r2SCAN gives Pt3CoSi4 [Pm, No. 6] (+1.5% shear strain between [010] and [001]) an electronic DOS in a window of about ±0.2 eV centered on the Fermi energy of 0.247 states/eV per atom. LAK predicts that TaBiC2 [P6_3mc, No. 186] (remark: doubtful) has an electronic DOS in a window of about ±0.2 eV centered on the Fermi energy of 0.146 states/eV per atom. LAK predicts that TiHfGe2 [Cmmm, No. 65] has an electronic DOS in a window of about ±0.2 eV centered on the Fermi energy of 0.394 states/eV per atom. LDA predicts that melonite (NiTe2) (-3% uniaxial strain along [0001]) has an electronic DOS in a window of about ±0.2 eV centered on the Fermi energy of 0.500 states/eV per atom, an average v_F of 6.134 10⁵ m/s and a uniaxial stress (tension positive) of -2.443 GPa. PBEsol gives Zr3O [P6322] (+1% biaxial strain in the (10-10) plane) (remark: doubtful: the average over energy may be far from the value at the Fermi level itself, and can even change the other way) an electronic DOS in a window of about ±0.2 eV centered on the Fermi energy of 0.725 states/eV per atom. PBE gives OsNBr [P-6m2, No. 187] an electronic DOS in a window of about ±0.2 eV centered on the Fermi energy of 0.854 states/eV per atom. PBE gives HfZr2N3 [I4/mmm] an electronic DOS in a window of about ±0.2 eV centered on the Fermi energy of 0.318 states/eV per atom. LDA predicts that GePbCSn [Pmm2] has an electronic DOS in a window of about ±0.2 eV centered on the Fermi energy of 0.380 states/eV per atom and an average v_F of 5.983 10⁵ m/s.